DFT results

Compound; Symmetry; Theory; Result
tetragonal InY2Si2; P4/mbm, #127; DFT-r2SCAN; "Im ε_inter at ħω = 3 eV 20; Im ε_inter at ħω = 5 eV 9.2"
TiPd9Zn2; P4/mmm; DFT-r2SCAN; "Im ε_inter at ħω = 3 eV 15; Im ε_inter at ħω = 5 eV 5.4"
monoclinic ordered Li3Mg1.5Zn0.5; P2_1/m, #11; DFT-r2SCAN; "Im ε_inter at ħω = 0.5 eV 77; Im ε_inter at ħω = 0.75 eV 24; Im ε_inter at ħω = 1 eV 11; Im ε_inter at ħω = 1.25 eV 7.5; Im ε_inter at ħω = 1.5 eV 9.4; Im ε_inter at ħω = 2 eV 13"
orthorhombic Zn5Ba2Si; Cmcm, #63; DFT-r2SCAN; "Im ε_inter at ħω = 0.5 eV 74; Im ε_inter at ħω = 0.75 eV 44; Im ε_inter at ħω = 1 eV 38; Im ε_inter at ħω = 1.25 eV 29; Im ε_inter at ħω = 1.5 eV 24; Im ε_inter at ħω = 2 eV 18"
tetragonal Mg2LaGe2; I4/mmm, #139; DFT-r2SCAN; "Im ε_inter at ħω = 0.5 eV 27; Im ε_inter at ħω = 0.75 eV 24; Im ε_inter at ħω = 1 eV 19; Im ε_inter at ħω = 1.25 eV 12; Im ε_inter at ħω = 1.5 eV 11; Im ε_inter at ħω = 2 eV 20"
tetragonal MoNb4Sb4; I4/m, #87; DFT-r2SCAN; "Im ε_inter at ħω = 3 eV 18; Im ε_inter at ħω = 5 eV 12"
Y2Pt; Pnma; DFT-r2SCAN; "Im ε_inter at ħω = 3 eV 6.9; Im ε_inter at ħω = 5 eV 10"
orthorhombic Cu3PdCa4; Pmm2, #25; DFT-r2SCAN; "Im ε_inter at ħω = 3 eV 5.7; Im ε_inter at ħω = 5 eV 3.5"
tetragonal RhSrN; P4_2/mmc, #131; DFT-r2SCAN; "Im ε_inter at ħω = 0.5 eV 29; Im ε_inter at ħω = 0.75 eV 13; Im ε_inter at ħω = 1 eV 7.5; Im ε_inter at ħω = 1.25 eV 6.3; Im ε_inter at ħω = 1.5 eV 5.3; Im ε_inter at ħω = 2 eV 3.4"
Ca6Ga2NF; Fm-3m; DFT-r2SCAN; "Im ε_inter at ħω = 3 eV 12; Im ε_inter at ħω = 5 eV 5.4"
orthorhombic Zn7Rb4As7; Cmcm, #63; r²SCAN+rVV10; "Im ε_inter at ħω = 3 eV 7.6; Im ε_inter at ħω = 5 eV 11"
Sr5Ir6O18; Im-3; DFT-r2SCAN; "Im ε_inter at ħω = 3 eV 5.3; Im ε_inter at ħω = 5 eV 4.0"